r2SCAN meta-GGA run on Ba3O2(PO4) in No. 8 finished: number of electrons in occupied 5p states per Ba atom = 5.9, centre of gravity of the occupied Ba 5p states with respect to the top of the valence band = -10.47 eV, number of electrons in occupied 3p states per P atom = 1.1, centre of gravity of the occupied P 3p states with respect to the top of the valence band = -5.00 eV, number of electrons in occupied 2p states per O atom = 5.2, centre of gravity of the occupied O 2p states with respect to the top of the valence band = -2.04 eV
r2SCAN+rVV10 run on Ba2CdUS5 in No. 36 finished: number of electrons in occupied 5p states per Ba atom = 6.0, centre of gravity of the occupied Ba 5p states with respect to the top of the valence band = -13.01 eV, number of electrons in occupied 4d states per Cd atom = 10, centre of gravity of the occupied Cd 4d states with respect to the top of the valence band = -8.82 eV, number of electrons in occupied 6d states per U atom = 2.4, number of electrons in occupied 5f states per U atom = 2.9
r2SCAN meta-GGA run on Cu2NiAl in No. 123 finished: interband ε2 at 3 eV = 12, interband ε2 at 5 eV = 7.5
r2SCAN meta-GGA run on Ni2BiS in I-42d finished: interband ε2 at 0.5 eV = 44, interband ε2 at 0.75 eV = 45, interband ε2 at 1 eV = 40, interband ε2 at 1.25 eV = 41, interband ε2 at 1.5 eV = 28, interband ε2 at 2 eV = 20
r2SCAN+U run on eveite Mn2(AsO4)(OH) finished: shear modulus G = 29.7 GPa, modulus of elasticity in tension = 78.6 GPa, ν = 0.32, density ρ = 3.74 g/cm³, bulk modulus B = 70.6 GPa, universal anisotropy index (5G_V/GR + KV/KR − 6) = 0.74; vs lab value: density 3.73 g/cm³ (eveite, X-ray density)
r2SCAN meta-GGA run on β-BaAlF5 finished: splitting of the top two valence bands = 0.00 eV
r2SCAN meta-GGA run on CuRuO3F in No. 2 finished: electron m* at 2° relative to the a axis = 0.62 m₀, electron mass 15° off the [011] direction = 2.7 m₀, electron effective mass at 20° from the normal to the ab plane = 5.4 m₀
r2SCAN+rVV10 run on AmTl9Po6 in No. 87 finished: americium site moment = 6.42 Bohr magnetons
r2SCAN+rVV10 run on monoclinic Pb3(PO4)2 in C2/c finished: mean Bader charge on lead atoms = 1.51 e, mean Bader charge on phosphorus atoms = 3.85 e, mean Bader charge on oxygen atoms = -1.53 e
r2SCAN meta-GGA run on MgTiRhGa in No. 216 finished: pressure coefficient of the band gap dE_g/dP = 14.6 meV/GPa, theoretical band-gap deformation potential dE_g/d ln V = -2.08 eV, theoretical direct-gap volume deformation potential aV = -2.15 eV, bulk modulus B = 142 GPa
r2SCAN meta-GGA run on NiGeTe in No. 31 finished: abs. cross section per particle volume (small sphere in water, 400–700 nm) = 10 μm²/μm³, abs. cross section per particle volume (small sphere in water, 700–1350 nm) = 3.1 μm²/μm³
r2SCAN meta-GGA run on Na3Ce2ScS6 in No. 12 finished: fully spin-polarised energy range at the top of the valence band = 2.05 eV, energy separation between the spin-up and spin-down conduction band minima = 0.11 eV
r2SCAN meta-GGA run on Mg5Ag4In in No. 123 finished: real permittivity ε′ at 633 nm = -25, imaginary part of the dielectric constant at a wavelength of 633 nm = 16
r2SCAN shifted to the HSE06 gap with spin–orbit coupling run on RbTl2Np3O12 in No. 166 finished: ordinary refractive index at 589 nm = 2.49, n (E ∥ c, λ = 589 nm) = 2.22
r2SCAN meta-GGA run on Ni5Rh2Pd2 in No. 2 finished: net magnetization = 0.75 Bohr magnetons per atom
r2SCAN meta-GGA run on YZrAl2 in No. 47 finished: density of states at the Fermi energy = 0.60 per eV per atom